Calculated properties

When Zn2Ga2Al3 intermetallic (space group P-1) is calculated with DFT (r2SCAN), the orbital-resolved DOS at E_F for Zn 3d (eV⁻¹ per Zn atom) is 0.013, the orbital-resolved DOS at E_F for Ga 4s (eV⁻¹ per Ga atom) is 0.095, the orbital-resolved DOS at E_F for Ga 4p (eV⁻¹ per Ga atom) is 0.31 and the orbital-resolved DOS at E_F for Al 3p (eV⁻¹ per Al atom) is 0.26.
We ran DFT (r2SCAN) on As3La2PRh4 (space group P-4m2) and found that its orbital-resolved DOS at E_F for La 5d (eV⁻¹ per La atom) is 0.55, its orbital-resolved DOS at E_F for La 4f (eV⁻¹ per La atom) is 0.092, its orbital-resolved DOS at E_F for Rh 4d (eV⁻¹ per Rh atom) is 0.61, its orbital-resolved DOS at E_F for As 4s (eV⁻¹ per As atom) is 0.034, its orbital-resolved DOS at E_F for As 4p (eV⁻¹ per As atom) is 0.34 and its orbital-resolved DOS at E_F for P 3p (eV⁻¹ per P atom) is 0.20.
We ran r2SCAN+rVV10 on rubidium potassium mercury arsenide (RbKHg2As2) (space group P-3m1) and found that its orbital-resolved DOS at E_F for Hg 5d (eV⁻¹ per Hg atom) is 0.009, its orbital-resolved DOS at E_F for As 4s (eV⁻¹ per As atom) is 0.00 and its orbital-resolved DOS at E_F for As 4p (eV⁻¹ per As atom) is 0.082.
We ran DFT (r2SCAN) on C14Cl9Pr14 (space group Pc) and found that its orbital-resolved DOS at E_F for Pr 5d (eV⁻¹ per Pr atom) is 0.49, its orbital-resolved DOS at E_F for C 2p (eV⁻¹ per C atom) is 0.21 and its orbital-resolved DOS at E_F for Cl 3p (eV⁻¹ per Cl atom) is 0.025.
When mercury tin arsenide (HgSn2As2) (space group R-3m) is calculated with r2SCAN+rVV10, the orbital-resolved DOS at E_F for Hg 5d (eV⁻¹ per Hg atom) is 0.019, the orbital-resolved DOS at E_F for Sn 5s (eV⁻¹ per Sn atom) is 0.086, the orbital-resolved DOS at E_F for Sn 5p (eV⁻¹ per Sn atom) is 0.23, the orbital-resolved DOS at E_F for As 4s (eV⁻¹ per As atom) is 0.027 and the orbital-resolved DOS at E_F for As 4p (eV⁻¹ per As atom) is 0.28.
When Mg3Ga12Al intermetallic (space group P4/mmm) is calculated with DFT (r2SCAN), the orbital-resolved DOS at E_F for Ga 4s (eV⁻¹ per Ga atom) is 0.10, the orbital-resolved DOS at E_F for Ga 4p (eV⁻¹ per Ga atom) is 0.26 and the orbital-resolved DOS at E_F for Al 3p (eV⁻¹ per Al atom) is 0.18.
When Pt12CuSn3 (space group P4/mmm) is calculated with DFT (r2SCAN), the orbital-resolved DOS at E_F for Pt 5d (eV⁻¹ per Pt atom) is 0.72, the orbital-resolved DOS at E_F for Cu 3d (eV⁻¹ per Cu atom) is 0.48, the orbital-resolved DOS at E_F for Sn 5s (eV⁻¹ per Sn atom) is 0.095 and the orbital-resolved DOS at E_F for Sn 5p (eV⁻¹ per Sn atom) is 0.11.
We ran DFT (r2SCAN) on EuZn2As2 (space group P-3m1) and found that its orbital-resolved DOS at E_F for Eu 5d (eV⁻¹ per Eu atom) is 0.094, its orbital-resolved DOS at E_F for Eu 4f (eV⁻¹ per Eu atom) is 0.22, its orbital-resolved DOS at E_F for Zn 3d (eV⁻¹ per Zn atom) is 0.002, its orbital-resolved DOS at E_F for As 4s (eV⁻¹ per As atom) is 0.004 and its orbital-resolved DOS at E_F for As 4p (eV⁻¹ per As atom) is 0.038.
When CaNbRh intermetallic (space group P4/nmm) is calculated with r2SCAN+rVV10, the orbital-resolved DOS at E_F for Ca 3d (eV⁻¹ per Ca atom) is 0.48, the orbital-resolved DOS at E_F for Nb 4d (eV⁻¹ per Nb atom) is 0.51 and the orbital-resolved DOS at E_F for Rh 4d (eV⁻¹ per Rh atom) is 0.25.
When Y2NiAg intermetallic (space group P4/mmm) is calculated with DFT (r2SCAN), the orbital-resolved DOS at E_F for Y 4d (eV⁻¹ per Y atom) is 0.82, the orbital-resolved DOS at E_F for Ni 3d (eV⁻¹ per Ni atom) is 0.57 and the orbital-resolved DOS at E_F for Ag 4d (eV⁻¹ per Ag atom) is 0.071.
When Ta6MoMn5 intermetallic (space group Cmmm) is calculated with DFT (r2SCAN), the orbital-resolved DOS at E_F for Ta 5d (eV⁻¹ per Ta atom) is 0.15, the orbital-resolved DOS at E_F for Mo 4d (eV⁻¹ per Mo atom) is 0.63 and the orbital-resolved DOS at E_F for Mn 3d (eV⁻¹ per Mn atom) is 0.60.
When ScMoAl intermetallic (space group Imma) is calculated with DFT (r2SCAN), the orbital-resolved DOS at E_F for Sc 3d (eV⁻¹ per Sc atom) is 0.74, the orbital-resolved DOS at E_F for Mo 4d (eV⁻¹ per Mo atom) is 0.94 and the orbital-resolved DOS at E_F for Al 3p (eV⁻¹ per Al atom) is 0.16.
We ran DFT (r2SCAN) on Pd5Pt2Ga3 intermetallic (space group C2/m) and found that its orbital-resolved DOS at E_F for Pd 4d (eV⁻¹ per Pd atom) is 0.22, its orbital-resolved DOS at E_F for Pt 5d (eV⁻¹ per Pt atom) is 0.21, its orbital-resolved DOS at E_F for Ga 4s (eV⁻¹ per Ga atom) is 0.068 and its orbital-resolved DOS at E_F for Ga 4p (eV⁻¹ per Ga atom) is 0.23.
We ran r2SCAN+rVV10 on rubidium manganese sulfide (Rb3Mn2S4) (space group C2/c) and found that its orbital-resolved DOS at E_F for Mn 3d (eV⁻¹ per Mn atom) is 0.58 and its orbital-resolved DOS at E_F for S 3p (eV⁻¹ per S atom) is 0.50.
We ran DFT (r2SCAN) on NbFeAl (space group Amm2) and found that its orbital-resolved DOS at E_F for Nb 4d (eV⁻¹ per Nb atom) is 0.81, its orbital-resolved DOS at E_F for Fe 3d (eV⁻¹ per Fe atom) is 0.60 and its orbital-resolved DOS at E_F for Al 3p (eV⁻¹ per Al atom) is 0.14.
We ran DFT (r2SCAN) on Cu2GaTe2S (space group Cc) and found that its orbital-resolved DOS at E_F for Cu 3d (eV⁻¹ per Cu atom) is 0.41, its orbital-resolved DOS at E_F for Ga 4s (eV⁻¹ per Ga atom) is 0.010, its orbital-resolved DOS at E_F for Ga 4p (eV⁻¹ per Ga atom) is 0.046, its orbital-resolved DOS at E_F for Te 5s (eV⁻¹ per Te atom) is 0.010, its orbital-resolved DOS at E_F for Te 5p (eV⁻¹ per Te atom) is 0.62 and its orbital-resolved DOS at E_F for S 3p (eV⁻¹ per S atom) is 0.34.